Computed values

| Crystal | System | Method | Remark | Ru 3d5/2 BE shift from the substrate signal [eV] |
|---|---|---|---|---|
| clean RuAl(110) surface | surface Ru atom (bonded to 6 Al and 4 Ru, and to Cl of the adsorbate; level with the adsorbate-free surface's top heavy atom; one of 4 alike) beside reacted PCl3 (split into P (on Al and Ru) and 3 × Cl (on Al and Ru)), adsorbate coverage of 1.00 per nm² | PBEsol ΔSCF on r²SCAN+rVV10 geometries | its lab check passed, but had no case like this; other products may be lower | 0.00 |